First-principles data

YScO3 (space group Pnma, No. 62), Sc-site Mg by r2SCAN with HSE06 band edges -> unpaired-electron count n_unp at a net charge of +1 0.00, unpaired-electron count n_unp at a net charge of 0 1, unpaired-electron count n_unp at a net charge of -1 0.00
InGeSe (space group R-3m, No. 166), Se-site F by r2SCAN+rVV10 with HSE06 band edges -> trap level Et − Ev (1+/1−) 0.56 eV, trap depth Ec − Et (1+/1−) 0.19 eV
zinc-blende InP (space group F-43m), C on P's site next to P on In's site by HSE06 -> defect magnetic moment μ in the q = +1 state 0 μB, defect magnetic moment μ in the q = 0 state 1 μB, defect magnetic moment μ in the q = -1 state 0 μB
ScOCl (space group Pmmn, No. 59), Sc self-interstitial, in the growth that favours it most by r2SCAN+rVV10 with HSE06 band edges (remark: further charges may be stable) -> formation energy with the Fermi level at midgap -1.83 eV